Simulation summary

Q: What does RPBE ΔSCF on r2SCAN+rVV10 geometries give for a surface Ir atom (bonded to H and 9 Ir; level with the adsorbate-free surface's top heavy atom; one of 2 alike) beside the adsorbed product of the step C5H5* → C5H4* + H* (earlier: Cp is adsorbed alone) on bare Ir(111) surface (at a coverage of 0.98/nm²) (remark: its lab check passed, but had no case like this; the product may have lower forms)?
A: The Ir 4f7/2 BE (vs. EF, one-point calibration to experiment) is 60.30 eV and the Ir 4f7/2 BE shift from the substrate signal is -0.51 eV.